Calculated properties

TaTi₅C₅ (space group C2/m) by r²SCAN -> shear modulus 173 GPa, Young's modulus 418 GPa, Poisson ratio 0.21, density 6.45 g/cm³, hydrostatic bulk modulus 240 GPa, universal anisotropy index 0.05
TiMgSiO₅ (space group P1) by r²SCAN -> shear modulus 77.4 GPa, Young's modulus 188 GPa, Poisson ratio 0.21, density 3.54 g/cm³, hydrostatic bulk modulus 89.9 GPa, universal anisotropy index 1.3
In₃Au₁₀ (space group P6₃/m) by r²SCAN -> shear modulus 18.2 GPa, Young's modulus 52.3 GPa, Poisson ratio 0.43, density 16.2 g/cm³, hydrostatic bulk modulus 132 GPa, universal anisotropy index 0.03
Ti2(SO4)3 (space group P-1) by r2SCAN+U -> shear modulus 26.1 GPa, Young's modulus 64.5 GPa, Poisson ratio 0.24, density 2.74 g/cm³, hydrostatic bulk modulus 39.2 GPa, universal anisotropy index 1.6 [lab value: Ti2(SO4)3 (R-3): density 2.8 g/cm³]
strontium hexafluorozirconate (space group Fm3̄m) by r²SCAN -> shear modulus 18.8 GPa, Young's modulus 50.2 GPa, Poisson ratio 0.34, density 2.79 g/cm³, hydrostatic bulk modulus 51.4 GPa, universal anisotropy index 12
K2TeO2F4 (space group I4/m) by r²SCAN -> shear modulus 8.2 GPa, Young's modulus 21.5 GPa, Poisson ratio 0.30, density 3.39 g/cm³, hydrostatic bulk modulus 18.3 GPa, universal anisotropy index 0.10
BaSrMgSbP (space group Cmc21) by r2SCAN+rVV10 -> shear modulus 24.5 GPa, Young's modulus 61.1 GPa, Poisson ratio 0.24, density 4.17 g/cm³, hydrostatic bulk modulus 39.3 GPa, universal anisotropy index 0.48
NbTa₅ (space group Cmmm) by r²SCAN -> shear modulus 61.2 GPa, Young's modulus 166 GPa, Poisson ratio 0.36, density 15.3 g/cm³, hydrostatic bulk modulus 198 GPa, universal anisotropy index 0.02
Zn₄Pt₃PdLa₂ (space group P4̄m2) by r²SCAN -> shear modulus 22.5 GPa, Young's modulus 63.5 GPa, Poisson ratio 0.41, density 10.6 g/cm³, hydrostatic bulk modulus 114 GPa, universal anisotropy index 0.33
cobalt phosphoselenide (space group Pca2₁) by r²SCAN -> shear modulus 119 GPa, Young's modulus 280 GPa, Poisson ratio 0.17, density 6.43 g/cm³, hydrostatic bulk modulus 142 GPa, universal anisotropy index 0.19 [lab value: CoPSe (pyrite-type derivative, Pa-3): density 6.29 g/cm³ (298 K, high-pressure modification, X-ray density)]
NbV3Mo4 (space group P4/mmm) by r²SCAN -> shear modulus 68.7 GPa, Young's modulus 188 GPa, Poisson ratio 0.37, density 8.77 g/cm³, hydrostatic bulk modulus 233 GPa, universal anisotropy index 1.2
HfTiSi2O8 (space group I-4m2) by r²SCAN -> shear modulus 114 GPa, Young's modulus 294 GPa, Poisson ratio 0.29, density 5.54 g/cm³, hydrostatic bulk modulus 234 GPa, universal anisotropy index 0.63